DFT results

gas-phase DI channel e⁻ + IrF3 → 2e⁻ + IrF2⁺ + F by B2GP-PLYP-D3(BJ)//ωB97X-D3(BJ) (remark: not checked against measurements) → reaction threshold energy from thermochemistry at 0 K 13.60 eV
amorphous SiO2 with 4.1×10¹⁴ OH/cm², bis(cyclopentadienyl)dimethylhafnium adsorbed on a full inhibitor layer of trimethoxy(propyl)silane (bound by Si(nPr)(OMe)3 + H* → SiC5H13O2* + CH4O; 2.8 per nm²), less one molecule per cell,, supercell area of 1.45 nm² by optB88-vdW//r²SCAN+rVV10 (remark: not checked against measurements; one patch of a glass that a learned potential made; the slab has a lower form) → non-dissociative adsorption energy (negative if bound) -1.07 eV
silicon-I, complex formed by interstitial O and substitutional Se, total magnetic moment 0 μB for q = +2 and 1 μB for q = +1 by HSE06 (remark: such values missed their lab check) → E_rel (q = +2, from the q = +1 geometry) 0.05 eV, Huang-Rhys parameter for charge state +2, from the relaxed geometry of charge state +1 1.6, ħω_eff, charge state q = +2, along the +2/+1 configuration coordinate 28 meV, E_rel (q = +1, from the q = +2 geometry) 0.04 eV, Huang-Rhys parameter for charge state +1, from the relaxed geometry of charge state +2 1.6, ħω_eff, charge state q = +1, along the +2/+1 configuration coordinate 26 meV
C (Fd-3m), under a constant hydrostatic pressure of 8 GPa, in tension along [111], other stresses relaxed, stress and strain counted from the hydrostatic state by RPBE → true tensile stress at 13.1% strain 87.0 GPa, true tensile stress at 13.8% strain 86.9 GPa, true tensile stress at 14.4% strain 86.0 GPa, true tensile stress at 15% strain 81.0 GPa
an extra Ga atom in amorphous silicon oxycarbide with 9% C and no H, mean over cells' lowest sites by r2SCAN (remark: not checked against measurements; the glass is a bond-switching model; charge or spin leaves the guest in some cells) → (+/2+) double donor level above the valence band 0.36 eV
amorphous InGaZnO4 cooled from the melt at 270 K/ps, O atom (bonded to 2 In and 2 Zn; 3.53 Å from the defect) at an O vacancy holding one H (charge +1; as H on metal; the missing O was bonded to 1 In, 1 Ga and 1 Zn; nearest metals Ga at 1.8 Å, Zn at 1.9 Å, In at 2.2 Å, Zn at 3.2 Å and Ga at 3.2 Å) by HSE06 on r²SCAN geometries (remark: such values missed their lab check; a learned potential made the glass) → C_Q(¹⁷O) 2.34 MHz
gas-phase W(CO)(PH3)⁺ production via e⁻ + W(CO)2(PH3) → W(CO)(PH3)⁺ + CO + 2e⁻ by B2GP-PLYP-D3(BJ)//ωB97X-D3(BJ) (remark: not checked against measurements) → reaction threshold energy from thermochemistry at 0 K 9.54 eV
wurtzite AlN co-doped with Zn (8.33% of cation sites) and Hf (8.33% of cation sites), (0001) film, 0% biaxial strain, one Al40Zn4Hf4N48 SQS by LDA (remark: the same calculation in r2SCAN+rVV10 missed its lab check) → square of the thickness-mode electromechanical coupling factor kt 10.3 %
a-In2O3 containing one excess H2O as molecular water or two hydroxyls, at a site beside a void where it rests at charge 0 as two hydroxyls, with O bonded to In at 2.18 Å, In at 2.22 Å, In at 2.27 Å, and O bonded to In at 2.19 Å, In at 2.20 Å, In at 2.35 Å, Fermi level at the conduction band minimum, against water vapour by HSE06 (remark: a learned potential made the glass; not checked against measurements, and a related check on crystals missed; without dispersion; one site in one model) → E^f (q = 0) -0.68 eV
tetragonal Pd5AgP (No. 123), r2SCAN-relaxed structure by PBEsol + Boltzmann transport with a constant mean free path (remark: the same calculation in r2SCAN missed its lab check) → normal Hall coefficient at 295 K (low field along a, negative for n-type conduction) -2.09 ×10⁻¹⁰ m³/C, low-field ordinary Hall coefficient RH at 295 K for B ∥ c -0.251 ×10⁻¹⁰ m³/C, directional mean of the ordinary Hall coefficient for ωcτ ≪ 1 at 295 K (RH < 0 for electrons) -1.48 ×10⁻¹⁰ m³/C
clean m-HfO2(001), etch step CH2F2(g) → CH2F (on 1 Hf and 1 O) + F (on 2 Hf) (CH2F2 breaking its C-F bond), cell area 1.06 nm² by transition-state theory on ωB97M-V//r²SCAN+rVV10 (remark: not checked against measurements; the surface is metastable, as it has a lower form) → log10 of the gas-surface reaction rate per open site in s⁻¹ at 1 Torr and 250 °C, gas phase as the initial state -2.0, log10 of the gas-surface reaction rate per open site in s⁻¹ at 1 Torr and 600 °C, gas phase as the initial state -0.4, log10 of the first-order rate constant in s⁻¹ for reaction of the adsorbed reactant at 25 °C -6.3, log10 of the first-order rate constant in s⁻¹ for reaction of the adsorbed reactant at 250 °C 1.7, log10 of the first-order rate constant in s⁻¹ for reaction of the adsorbed reactant at 600 °C 6.0
O vacancy near the SiO2/Si(001) interface (model 2), 1.4 Å into the Si from interface 1, total charge 0, reaction: Si-Si + H2 → Si-H + H-Si by r²SCAN+rVV10 (remark: one path at one site in one model; may include a change elsewhere in the stack; the reactants have a lower arrangement; not checked against measurements) → forward energy barrier 2.08 eV, reaction energy 0.30 eV
zincite (zinc oxide), complex formed by the Zn vacancy and a Sn substitutional on Zn, charge 0, atom: Sn with 5 O at 1.93 to 2.26 Å, part of the defect by HSE06 ΔSCF on r²SCAN geometries (remark: such values missed their lab check, which had only other elements) → Sn 3d BE shift referenced to the tin-on-zinc defect with charge +2 -1.30 eV
NiAl (Pm-3m), in tension along [100], other stresses relaxed by PBEsol → true tensile stress at 15% strain 9.09 GPa, true tensile stress at 17.5% strain 10.4 GPa, true tensile stress at 20% strain 11.5 GPa, true tensile stress at 22.5% strain 12.7 GPa, true tensile stress at 25% strain 14.6 GPa, true tensile stress at 27.5% strain 16.8 GPa
substrate-free TiO2 film (tetragonal rutile, P42/mnm) with (100) orientation and 6 layers of cations, 2×2 periodicity, 3 × (oxygen exchanged for NH) on each of the two faces per 54 Å² cell by r²SCAN+rVV10 (remark: not checked against measurements; sensitive to the arrangement of H) → mean bond length of NH with 2 nearest-neighbour cations at the face of higher vacuum energy 1.93 Å, avg. Bader charge of 2-fold cation-coordinated NH on the slab face with higher E_vac -0.99 e, mean bond length of NH2 with 2 nearest-neighbour cations at the face of higher vacuum energy 2.11 Å, avg. Bader charge of 2-fold cation-coordinated NH2 on the slab face with higher E_vac -0.55 e, mean bond distance from O to its 2 nearest-neighbor cations at the surface where the vacuum level is higher 1.85 Å, average net Bader charge of O with 2 cation neighbors at the face with the higher E_vac -1.09 e
Zr (P63/mmc), Mg on Zr's site at the I2 stacking fault on (0001) by r2SCAN (remark: not checked against measurements) → E_seg at the site nearest the fault plane, negative for binding -0.068 eV, ΔE_seg (most favorable site near the fault, negative = segregation favored) -0.111 eV
ferroelectric lithium niobate, Sn substitutional on Nb by DD-RSH-CAM (remark: a charge may not be stable; this method missed its lab check) → (0/3+) transition level above the valence band 1.97 eV, (0/3+) transition level below the conduction band 4.32 eV, (-/0) acceptor level above the valence band 2.01 eV, (-/0) acceptor level below the conduction band 4.28 eV, (2-/-) double acceptor level above the valence band 5.67 eV, (2-/-) double acceptor level below the conduction band 0.62 eV
amorphous mixed oxide of indium, gallium and zinc in the atomic proportions 3:1:1, O atom (neighbours Ga at 1.86 Å (which has 4 O), Zn at 1.96 Å (3 O), Zn at 2.08 Å (4 O), In at 2.16 Å (5 O); 2.44 Å from the defect) at an O vacancy holding two H (charge 0; as two H on metals; the missing O was bonded to 2 In and 2 Zn; nearest metals Zn at 1.9 Å, In at 2.2 Å, Zn at 2.5 Å, In at 2.5 Å and Zn at 3.0 Å) by r²SCAN ΔSCF (remark: not checked against measurements; a learned potential made the glass) → core-electron binding energy shift ΔCEBE of O 1s from the O mean in the defect-free film 0.85 eV
the aqueous cleavage of the Si-Cl bond of Si(SiH3)3-Cl (a cluster model of silicon after a halogen's etch) by F⁻, no further explicit waters, etchant at 1 mol/L, direct path with no adduct by r²SCAN-D4/SMD//B3LYP-D4 (remark: this method missed its lab check; no saddle was found, so a constrained structure stands in for it; with so few waters the separated reactants lie too high, so the etchant seems too reactive) → Gibbs energy of activation Δ‡G at 25 °C referenced to the separated reactants (Si–F bond making, Si–Cl bond breaking) 17.2 kJ/mol
the reaction cyclo[C(CH2CH3)(O)CHCHCHCH]* → (EtCp)* + O* on Ir(211) by harmonic transition-state theory on rev-vdW-DF2 (remark: this method missed its lab check on barriers) → log10 k_fwd (s⁻¹) at 200 °C 1.7, log10 k_fwd (s⁻¹) at 300 °C 3.7, log10 k_fwd (s⁻¹) at 400 °C 5.0, log₁₀(k_−1/s⁻¹), reverse step, per site with θ = 1 for each reacting adsorbate, T = 300 °C -5.5
Si–Si scission by OH⁻(aq) at SiF-Si in a Si(111) cluster model (corner site, H-terminated Si10 cage), 3 extra explicit H2O, [etchant] = 1 M, associative pathway by PBE0-D3(BJ)/SMD//B3LYP-D4 (remark: this method missed its lab check) → Gibbs free energy barrier at 25 °C (largest rise from the reactants or any preceding minimum) 51.9 kJ/mol, log10 of the per-bond transition state theory rate in s⁻¹ at 25 °C in 1 M etchant 3.7
Mo(CO)(ads) on Mo(321) by optB88-vdW//rev-vdW-DF2 (remark: the same calculation in rev-vdW-DF2 missed its lab check) → ΔE_form (ref. Mo(s), CH4(g), H2O(g), H2(g)) 0.85 eV
beta-Ga2O3 (C2/m), Cu on Ga's site, charge 0, spin 1, on the Ga site with 6 O at a mean 2.00 Å, about Cs symmetry by DD-PBE0 on HSE06 geometries → net spin magnetization summed over all Cu sites 1.11 electrons, net spin magnetization summed over all Ga sites 0.01 electrons, net spin magnetization summed over all O sites 0.88 electrons
unsupported (101) nanosheet comprising 5 cationic layers of t-ZrO2 (P42/nmc), orientation referred to a 3.6 Å × 3.6 Å × 5.2 Å cell, in-plane strain εxx = εyy = +3%, uncovered faces by one-shot HSE06 on r²SCAN+rVV10 orbitals and geometries (remark: not checked against measurements; it may have no barrier to the lower form; only metastable) → surface energy per unit area (mean of both faces, relative to the equally strained crystal) 1.26 J m⁻², E − E_bulk(monoclinic P21/c, unstrained) 517.4 meV per cation